Computed values

| Formula | Symmetry | System | Theory | E_surf [J/m²] |
|---|---|---|---|---|
| Pd₆Fe₂V | Fmmm | (001)-oriented surface, 11.5 Å thin film | MACE-MPA-0 (machine-learned potential) | 1.72 |